Crystal; Symmetry; Case; Method; Remark; Result
HfCuGa; P63/mmc; r2SCAN structure; PBEsol + Boltzmann transport with a constant relaxation time; "the same calculation in r2SCAN missed its lab check on Hall coefficients for a constant mean free path; the lattice has imaginary phonons at 295 K in one or more functionals"; "ordinary weak-field Hall coefficient at 295 K (negative if electron-like) (field along a) 0.211 ×10⁻¹⁰ m³/C; ordinary weak-field Hall coefficient at 295 K (negative if electron-like) (field along c) 5.25 ×10⁻¹⁰ m³/C; ordinary weak-field Hall coefficient at 295 K (negative if electron-like) (averaged over directions) 1.89 ×10⁻¹⁰ m³/C"
Nb3B3C; Cmcm; r2SCAN structure, axes c < a < b; PBEsol + Boltzmann transport with a constant relaxation time; "the same calculation in r2SCAN missed its lab check on Hall coefficients for a constant mean free path; so anisotropic that a polycrystal's value can lie far from the mean"; "ordinary weak-field Hall coefficient at 295 K (negative if electron-like) (field along a) -6.56 ×10⁻¹⁰ m³/C; ordinary weak-field Hall coefficient at 295 K (negative if electron-like) (field along b) -2.44 ×10⁻¹⁰ m³/C; ordinary weak-field Hall coefficient at 295 K (negative if electron-like) (field along c) -4.64 ×10⁻¹⁰ m³/C; ordinary weak-field Hall coefficient at 295 K (negative if electron-like) (averaged over directions) -4.55 ×10⁻¹⁰ m³/C"
V-phase AlSc2Si2; -; r2SCAN lattice parameters and atomic positions; PBEsol + Boltzmann transport with a constant relaxation time; the same calculation in r2SCAN missed its lab check on Hall coefficients for a constant mean free path; "ordinary weak-field Hall coefficient at 295 K (negative if electron-like) (field along a) 4.92 ×10⁻¹⁰ m³/C; ordinary weak-field Hall coefficient at 295 K (negative if electron-like) (field along c) -3.27 ×10⁻¹⁰ m³/C; ordinary weak-field Hall coefficient at 295 K (negative if electron-like) (averaged over directions) 2.19 ×10⁻¹⁰ m³/C"
Ti2Cu intermetallic; I4/mmm; r2SCAN lattice parameters and atomic positions; HSE06 + Boltzmann transport with a constant relaxation time; the same calculation in r2SCAN missed its lab check on Hall coefficients for a constant mean free path; "ordinary weak-field Hall coefficient at 295 K (negative if electron-like) (field along a) 7.02 ×10⁻¹⁰ m³/C; ordinary weak-field Hall coefficient at 295 K (negative if electron-like) (field along c) 0.743 ×10⁻¹⁰ m³/C; ordinary weak-field Hall coefficient at 295 K (negative if electron-like) (averaged over directions) 4.93 ×10⁻¹⁰ m³/C"
YNiGa; Pnma; r2SCAN structure, axes b < a < c; HSE06 + Boltzmann transport with a constant mean free path; "the same calculation in r2SCAN missed its lab check; a component's sign depends on the scattering that is assumed"; "ordinary weak-field Hall coefficient at 295 K (negative if electron-like) (field along a) -1.60 ×10⁻¹⁰ m³/C; ordinary weak-field Hall coefficient at 295 K (negative if electron-like) (field along b) -6.72 ×10⁻¹⁰ m³/C; ordinary weak-field Hall coefficient at 295 K (negative if electron-like) (field along c) -0.468 ×10⁻¹⁰ m³/C; ordinary weak-field Hall coefficient at 295 K (negative if electron-like) (averaged over directions) -2.93 ×10⁻¹⁰ m³/C"
Zr2Au2In; P4/mbm; r2SCAN structure; PBEsol + Boltzmann transport with a constant relaxation time; "the same calculation in r2SCAN missed its lab check on Hall coefficients for a constant mean free path; a component's sign depends on the scattering that is assumed; so anisotropic that a polycrystal's value can lie far from the mean"; "ordinary weak-field Hall coefficient at 295 K (negative if electron-like) (field along a) -1.92 ×10⁻¹⁰ m³/C; ordinary weak-field Hall coefficient at 295 K (negative if electron-like) (field along c) -11.6 ×10⁻¹⁰ m³/C; ordinary weak-field Hall coefficient at 295 K (negative if electron-like) (averaged over directions) -5.15 ×10⁻¹⁰ m³/C"
YPd3S4; Pm-3n; r2SCAN structure; LAK + Boltzmann transport with a constant relaxation time; "the same calculation in r2SCAN missed its lab check on Hall coefficients for a constant mean free path; the mean Hall coefficient's sign depends on the scattering that is assumed"; ordinary weak-field Hall coefficient at 295 K (negative if electron-like) -6.81 ×10⁻¹⁰ m³/C
Lu3Os intermetallic; Pnma; crystal structure from r2SCAN, cell edges c, a, b in order of increasing length; r²SCAN + Boltzmann transport with a constant mean free path; this method missed its lab check; "ordinary weak-field Hall coefficient at 295 K (negative if electron-like) (field along a) -5.16 ×10⁻¹⁰ m³/C; ordinary weak-field Hall coefficient at 295 K (negative if electron-like) (field along b) -13.3 ×10⁻¹⁰ m³/C; ordinary weak-field Hall coefficient at 295 K (negative if electron-like) (field along c) -3.57 ×10⁻¹⁰ m³/C; ordinary weak-field Hall coefficient at 295 K (negative if electron-like) (averaged over directions) -7.35 ×10⁻¹⁰ m³/C"